| Crystal | Symmetry | Case | Theory | Result |
|---|---|---|---|---|
| orthorhombic strontium hafnium oxide | Pnma | H_i defect | DFT-HSE06 | transition level ε(+/-) measured from the VBM 4.25 eV; transition level ε(+/-) measured down from the CBM 1.61 eV |
| Ti2V2C3 | C2/m | - | DFT-r2SCAN | V/N 11 Å3/atom |